First-principles data

ScRuNiAl in F-43m
functional: DFT (PBEsol)
crystal density: 6.913 g cm⁻³
average nearest-neighbor distance: 2.624 Å
unit cell dimension a: 6.061 Å
⟨d⟩ from the Sc site to its 8 NNs: 2.624 Å

W2Mo4RuCu in Pmmm
functional: r2SCAN meta-GGA
crystal density: 12.66 g cm⁻³
average nearest-neighbor distance: 2.531 Å
unit cell dimension a: 4.899 Å
length of lattice vector b: 4.915 Å
c-axis lattice parameter: 4.989 Å
⟨d⟩ from the Cu site to its 12 NNs: 2.757 Å

SrAu2 in Fd-3m
functional: r2SCAN meta-GGA
crystal density: 11.58 g cm⁻³
average nearest-neighbor distance: 3.068 Å
unit cell dimension a: 8.204 Å
⟨d⟩ from the Au site to its 6 NNs: 2.901 Å

CuAg3O2 in C2/m
functional: r2SCAN meta-GGA
crystal density: 7.864 g cm⁻³
average nearest-neighbor distance: 2.042 Å
mean separation ⟨d⟩ between copper and its 2 closest neighbors: 1.820 Å
mean separation ⟨d⟩ between silver and its 2 closest neighbors: 2.264 Å

Mg2CdSnS4 in R3m
functional: r2SCAN meta-GGA
crystal density: 4.215 g cm⁻³
average nearest-neighbor distance: 2.686 Å
unit cell dimension a: 3.824 Å
c-axis lattice parameter: 38.09 Å
⟨d⟩ from the Sn site to its 6 NNs: 2.874 Å

Hf2Sn2Te3S5 in P1
functional: r2SCAN+D3(BJ)
crystal density: 5.817 g cm⁻³
average nearest-neighbor distance: 2.618 Å
unit cell dimension a: 6.661 Å
length of lattice vector b: 7.521 Å
c-axis lattice parameter: 7.650 Å
mean separation ⟨d⟩ between sulfur and its 3 closest neighbors: 2.587 Å

Sc2AgF8 in C2/m
functional: r2SCAN meta-GGA
crystal density: 4.179 g cm⁻³
average nearest-neighbor distance: 2.058 Å
unit cell dimension a: 6.792 Å
length of lattice vector b: 10.64 Å
c-axis lattice parameter: 3.886 Å
angle between the a and c axes of the conventional cell: 98.11 °

AgLuZn in P-62m
functional: DFT (PBEsol)
crystal density: 10.17 g cm⁻³
average nearest-neighbor distance: 2.742 Å
unit cell dimension a: 7.196 Å
c-axis lattice parameter: 3.803 Å
⟨d⟩ from the Ag site to its 12 NNs: 3.002 Å

Li2ZnSiSe2S2 in C2
functional: DFT (PBEsol)
crystal density: 3.319 g cm⁻³
average nearest-neighbor distance: 2.274 Å
length of lattice vector b: 10.21 Å
c-axis lattice parameter: 5.621 Å
angle between the a and c axes of the conventional cell: 134.3 °

SrNi2In2 in I4/mmm
functional: r2SCAN meta-GGA
crystal density: 6.948 g cm⁻³
average nearest-neighbor distance: 2.662 Å
unit cell dimension a: 4.419 Å
c-axis lattice parameter: 10.64 Å
⟨d⟩ from the Ni site to its 5 NNs: 2.601 Å

Pd3Pt3Ag2 in C2/m
functional: r2SCAN meta-GGA
crystal density: 15.01 g cm⁻³
average nearest-neighbor distance: 2.771 Å
unit cell dimension a: 7.835 Å
length of lattice vector b: 8.026 Å
c-axis lattice parameter: 5.543 Å
angle between the a and c axes of the conventional cell: 134.7 °

kesterite Ag2ZnSiS4
functional: r2SCAN meta-GGA
crystal density: 4.371 g cm⁻³
average nearest-neighbor distance: 2.268 Å
unit cell dimension a: 5.706 Å
c-axis lattice parameter: 10.21 Å
mean separation ⟨d⟩ between sulfur and its 4 closest neighbors: 2.399 Å
observed: Ag2ZnSiS4 (monoclinic, Pc): density = 4.366 g/cm³ (calculated from X-ray cell)

In3GaNAs3 in R3m
functional: r2SCAN meta-GGA
crystal density: 5.614 g cm⁻³
average nearest-neighbor distance: 2.431 Å
unit cell dimension a: 4.077 Å
c-axis lattice parameter: 40.25 Å
⟨d⟩ from the N site to its 4 NNs: 2.335 Å

CdSn4S2Se3 in R3m
functional: r2SCAN meta-GGA
crystal density: 4.214 g cm⁻³
average nearest-neighbor distance: 2.667 Å
unit cell dimension a: 3.980 Å
c-axis lattice parameter: 76.53 Å
⟨d⟩ from the Sn site to its 4 NNs: 3.039 Å

Mn2FeSi in P4/mmm
functional: DFT (PBEsol)
crystal density: 7.571 g cm⁻³
average nearest-neighbor distance: 2.399 Å
unit cell dimension a: 3.901 Å
c-axis lattice parameter: 2.793 Å
⟨d⟩ from the Si site to its 14 NNs: 2.558 Å

TiRh2In in Fm-3m
functional: r2SCAN meta-GGA
crystal density: 9.858 g cm⁻³
average nearest-neighbor distance: 2.722 Å
unit cell dimension a: 6.285 Å
⟨d⟩ from the Ti site to its 8 NNs: 2.722 Å

Pt5Pb3 in Cmmm
functional: r2SCAN meta-GGA
crystal density: 17.44 g cm⁻³
average nearest-neighbor distance: 2.825 Å
unit cell dimension a: 7.450 Å
length of lattice vector b: 8.564 Å
c-axis lattice parameter: 4.767 Å
mean first-shell distance ⟨R⟩ for the Pt site: 3.038 Å

ZrPtS2Se2 in C2/m
functional: r2SCAN+rVV10
crystal density: 6.152 g cm⁻³
average nearest-neighbor distance: 2.497 Å
unit cell dimension a: 13.71 Å
length of lattice vector b: 3.655 Å
c-axis lattice parameter: 6.052 Å
angle between the a and c axes of the conventional cell: 115.2 °

SrIr2As2 in I4/mmm
functional: r2SCAN meta-GGA
crystal density: 10.22 g cm⁻³
average nearest-neighbor distance: 2.635 Å
unit cell dimension a: 4.059 Å
c-axis lattice parameter: 12.27 Å
⟨d⟩ from the Ir site to its 4 NNs: 2.464 Å

AcScWO6 in P312
functional: r2SCAN meta-GGA
crystal density: 7.013 g cm⁻³
average nearest-neighbor distance: 2.010 Å
unit cell dimension a: 5.342 Å
c-axis lattice parameter: 5.288 Å
⟨d⟩ from the W site to its 6 NNs: 1.923 Å

Ga2BAs3 in Imm2
functional: r2SCAN meta-GGA
crystal density: 5.348 g cm⁻³
average nearest-neighbor distance: 2.213 Å
unit cell dimension a: 3.773 Å
length of lattice vector b: 11.37 Å
c-axis lattice parameter: 5.430 Å
mean first-shell distance ⟨R⟩ for the As site: 2.246 Å

BaSnO3 in C2/m
functional: r2SCAN meta-GGA
crystal density: 6.057 g cm⁻³
average nearest-neighbor distance: 2.109 Å
unit cell dimension a: 14.21 Å
length of lattice vector b: 3.372 Å
c-axis lattice parameter: 7.313 Å
angle between the a and c axes of the conventional cell: 107.9 °
observed: BaSnO3 (cubic, Pm-3m): density = 7.24 g/cm³ (298 K)

B2 RuAl in Pm-3m, -1% isotropic strain within the (110) plane
functional: r2SCAN meta-GGA
crystal density: 8.125 g cm⁻³
average nearest-neighbor distance: 2.556 Å
shortest Al–neighbor distance in the first coordination shell: 2.556 Å
longest Al bond length in the first coordination shell: 2.586 Å
out-of-plane strain ε⊥ for the (110) orientation: 0.718 %
observed: unstrained RuAl (CsCl type (B2), Pm-3m): density = 7.87 g/cm³ (theoretical density)

WSiO4 in I4_1md
functional: r2SCAN meta-GGA
crystal density: 8.121 g cm⁻³
average nearest-neighbor distance: 1.787 Å
unit cell dimension a: 6.110 Å
c-axis lattice parameter: 6.045 Å
⟨d⟩ from the Si site to its 6 NNs: 1.803 Å